First-principles data

Task: estimate the GGA-PBEsol result for pyrochlore Hf2Dy2O7 (+0.5% [110] uniaxial strain).
Answer: V/N 12.8 Å³ per atom

Q: What does r²SCAN give for trigonal SnGe3 (P-3m1) (biaxially strained by +1.6% in the (0001) plane)?
A: The E(ε) − E(0) is 5.807 meV per atom and the average in-plane stress (tensile positive) is 2.167 GPa.